With r2SCAN+rVV10, we obtain for Cs3Pm3PaS8 in R-3m (remark: 4f levels left out) an energy above hull (E_hull) of 8 meV atom⁻¹, a D_calc of 4.55 g/cc, a total mag. moment w/o 4f contribution of 1 μB per formula unit and a ΔEf with SOC of -2.088 eV atom⁻¹.
With r2SCAN+U, we obtain for NiPt₂O₂(AsO₄) in No. 15 an E_form of -0.92 eV atom⁻¹.